DFT results

At the DFT-PBE level, cubic GeSb (Fm-3m) shows a volume of 25 Å³/atom.
According to GFN1-xTB (tight binding), trigonal Ge<sub>3</sub>C (P3m1) (remark: without LO-TO splitting) has a highest zone-center phonon of 499 cm-1.
At the GFN1-xTB (tight binding) level, trigonal ordered Sn<sub>0.2</sub>Si<sub>0.8</sub>C (P3m1) (uniaxial strain ∥ [11-20]: +3%) shows a computed band gap of 1.8 eV.
At the DFT-PBE level, InF3 (Pm-3m) (on the lattice of ScF3) shows a mean electronic relative permittivity of 2.083, a long-wavelength refractive index (mean over directions) of 1.443 and a birefringence (extraordinary less ordinary index) of 0.000. In experiments on unstrained InF3 (R-3c), the refractive index is 1.453 (at 589 nm).
According to DFT-PBEsol, rhombohedral BiNiO<sub>3</sub> (R3c) (+0.8% equibiaxial strain in (0001)) has a lattice constant a of 5.467 Å, a lattice constant c of 12.96 Å, a density of 9.374 g/cm³, a mean distance to the nearest neighbour of 2.029 Å, a shortest distance from Bi to its first shell of neighbours of 2.367 Å and a longest distance from Bi to its first shell of neighbours of 2.399 Å.
According to DFT-PBE, monoclinic SnGe<sub>3</sub>Si<sub>2</sub>N<sub>8</sub> (Pm) (shear strain of +6.75% between the [001] and [010] directions) (remark: doubtful) has a hole mass (harmonic mean over directions) of 1.958 m_e.
At the PET-OMAD-S (machine-learned potential) level, rhombohedral ordered Ca<sub>0.2</sub>Sr<sub>0.8</sub> (R-3m) shows a formation energy of 0.0 eV/atom.
At the rev-vdW-DF2 level, rhombohedral VSiCSn (R3m) shows a density of states within about 0.2 eV of the Fermi level of 0.715 states/eV per atom, a mean Fermi velocity of 2.279 10⁵ m/s, a spin polarisation near the Fermi level of 39.17 % and a largest spin moment on one atom of 1.111 μB.
According to GW (G0W0 from PBE), InGa2N3 (I-4m2) (-2% biaxial strain in the (001) plane) has a computed smallest direct gap of 1.474 eV.
At the DFT-PBE level, W2TaSi6 (C2/m) shows a density of 9.451 g/cm³, a mean distance to the nearest neighbour of 2.640 Å, a lattice constant a of 8.604 Å, a lattice constant b of 3.239 Å, a lattice constant c of 9.762 Å and a β of the conventional cell of 112.1 °.
At the PW91 level, Cd3ZnSe4 (P3m1) (+1.5% uniaxial strain along [11-20]) shows a hole mass (harmonic mean over directions) of 0.199 m_e.
According to PBE+U, monoclinic Cs<sub>2</sub>CoSe<sub>2</sub>O<sub>6</sub> (C2/m) has a lattice constant a of 9.913 Å, a lattice constant b of 5.671 Å, a lattice constant c of 7.904 Å and a β of the conventional cell of 114.4 °.
At the DFT-PBE level, trigonal Ta<sub>2</sub>Mo<sub>4</sub>CN<sub>5</sub> (P3m1) shows a density of states within about 0.4 eV of the Fermi level of 0.393 states/eV per atom.
According to DFT-PBE, TbCo2Sn2 (P4/nmm) has a volume of 19 Å³/atom.
According to DFT-r2SCAN, Ta5NbC6 (C2/m) (+1.6% uniaxial strain along [100]) has a volume of 11 Å³/atom.
At the DFT-PBEsol level, cinnabar HgTe (P3121) shows a computed band gap of 0.3 eV. As measured, HgTe (phase not stated) has a band gap of 0.0 eV (zero-gap material).
At the MS2 level, monoclinic Au<sub>3</sub>Ag<sub>2</sub>In<sub>2</sub>Sn<sub>3</sub> (Pm) (6 GPa) shows a density of states within about 0.2 eV of the Fermi level of 0.352 states/eV per atom.
According to DFT-PBE, orthorhombic Ni<sub>3</sub>Zn<sub>3</sub>GaSb (Amm2) (4 GPa) has a density of states within about 0.2 eV of the Fermi level of 0.393 states/eV per atom.
According to MACE-MPA-0+D3(BJ) (machine-learned potential), monoclinic Hf<sub>2</sub>TiVO<sub>8</sub> (Cm) (+1.2% equibiaxial strain in (001)) has a volume of 14 Å³/atom.
According to DFT-PBE, hexagonal Y<sub>4</sub>As<sub>2</sub>Se<sub>3</sub> (P-6m2) has a formation energy of -1.5 eV/atom.
According to LAK, Mg2CdZnSe4 (P4/mmm) (-2.25% biaxial strain in the (110) plane) (remark: doubtful) has a density of states within about 0.2 eV of the Fermi level of 0.043 states/eV per atom.
At the DFT-PBE level, rhombohedral CdSnO<sub>3</sub> (R32) (remark: doubtful) shows a hole mass (harmonic mean over directions) of 1.729 m_e.
At the DFT-r2SCAN level, a two-dimensional structure of TiSe<sub>2</sub> (remark: without LO-TO splitting) shows a highest zone-center phonon of 313 cm-1.
At the DFT-PBE level, CsCl-type NaI shows a computed smallest direct gap of 2.821 eV. In experiments on NaI (rock salt, Fm-3m), the band gap is 5.9 eV (mostly low-temperature values).